Simulation summary

r²SCAN run on La3Bi2S (P-3m1) finished: density of states within about 0.4 eV of the Fermi energy = 0.355 states/eV per atom
OFR2 run on kotulskite (PdTe) (P63/mmc), Sn substituting for Te, 1 in 16 finished: density of states within about 0.4 eV of the Fermi energy = 0.536 states/eV per atom
PBEsol run on Ca2ZnGa4Al3 (C222), In_Ga center (site 2 of 3), 1 in 12 finished: density of states within about 0.4 eV of the Fermi energy = 0.239 states/eV per atom
r²SCAN run on yttrium tetraboride (P4/mbm), Cl_B center (site 2 of 3), 1 in 32 finished: density of states within about 0.4 eV of the Fermi energy = 0.152 states/eV per atom
r²SCAN+rVV10 run on MgVRuCo (F-43m), neutral Vac_Co center, 32-atom cell (remark: doubtful: the average over energy may be far from the value at the Fermi level itself, and can even change the other way) finished: density of states within about 0.4 eV of the Fermi energy = 0.438 states/eV per atom
PBEsol run on Y6Zn5Al (Cmmm) finished: density of states within about 0.4 eV of the Fermi energy = 0.842 states/eV per atom, polycrystalline shear modulus in the Voigt-Reuss-Hill approximation = 37.14 GPa, aggregate Young's modulus Y (VRH) = 93.99 GPa, Poisson's ratio (Voigt–Reuss–Hill average) = 0.266, longitudinal sound velocity vl (polycrystalline) = 4.567 km s⁻¹, transverse elastic wave velocity in the polycrystal = 2.580 km s⁻¹
HSE06 run on LaNiSb2 (P4/nmm), Al_Ni center, 25% Al finished: density of states within about 0.4 eV of the Fermi energy = 0.405 states/eV per atom
optPBE-vdW run on La3TiSb5 (P63/mcm) finished: density of states within about 0.4 eV of the Fermi energy = 0.393 states/eV per atom